PET-MAD-S 1.6+D3(BJ) (machine-learned potential) run on SrCa₂F₆ in Immm finished: incompressibility = 83 GPa
PET-OMat-S+D3(BJ) (machine-learned potential) run on ordered InTe₀.₅Se₀.₅ in R3m finished: incompressibility = 26 GPa
PET-OMAD-S (machine-learned potential) run on AgLiS in F4̄3m finished: incompressibility = 55 GPa
PET-OMAD-S (machine-learned potential) run on TaMoN₂ in P3m1 finished: incompressibility = 252 GPa
EAM (force field) run on Ni₄Fe₃Pt in I4/mmm finished: incompressibility = 174 GPa
SevenNet-l3i5 (machine-learned potential) run on V₂CoNiSiGe in I2₁2₁2₁ finished: incompressibility = 215 GPa
DFT (PBE) run on Zn5S2Se2Te in I-4m2 finished: incompressibility = 58 GPa
MACE-MPA-0 (machine-learned potential) run on PdAuIn₈ in C222 finished: incompressibility = 42 GPa
MACE-MPA-0 (machine-learned potential) run on ScAlO3 in R32 finished: incompressibility = 190 GPa [experiment: ScAlO3 (orthorhombic perovskite, Pnma): bulk modulus = 232 GPa (298 K)]
DFT (PBE) run on RuCoNiAl₃ in P3m1 finished: incompressibility = 180 GPa
EAM (force field) run on Pd₃Ni in C2/c finished: incompressibility = 183 GPa
PBE+D3(BJ) run on AgGaOS in Pmm2 finished: incompressibility = 84 GPa
DFT (PBE) run on zinc-blende Si₀.₅Ge₀.₅ finished: incompressibility = 76 GPa
DFT (PBE) run on MgTiCu₂ in P4/mmm finished: incompressibility = 89 GPa
PET-OMat-S (machine-learned potential) run on Mn₂FeGe in Ama2 finished: incompressibility = 127 GPa
PET-OMAD-S (machine-learned potential) run on ordered Ta₀.₂₅Nb₀.₇₅C in Pm3̄m finished: incompressibility = 278 GPa
DFT (PBEsol) run on HfSiC₂ in P3m1 finished: incompressibility = 176 GPa
MACE-MPA-0+D3(BJ) (machine-learned potential) run on Y₃LuO₆ in R3 finished: incompressibility = 144 GPa
MACE-MPA-0 (machine-learned potential) run on B₆P₅N in Cm finished: incompressibility = 153 GPa
MACE-MPA-0 (machine-learned potential) run on ordered Mg₀.₇₅Cd₀.₁₂₅Zn₀.₁₂₅O in P2/m finished: incompressibility = 147 GPa
MACE-MPA-0 (machine-learned potential) run on NbSi₂C₃ in P3m1 finished: incompressibility = 181 GPa
PET-OMat-S (machine-learned potential) run on NbMoAl₁₀ in R3̄ finished: incompressibility = 105 GPa
DFT (LDA) run on GeSb₂S₄ in R3m finished: incompressibility = 51 GPa
PET-OMAD-S (machine-learned potential) run on Ag₃AuCd₄Sb₄ in P4̄3m finished: incompressibility = 69 GPa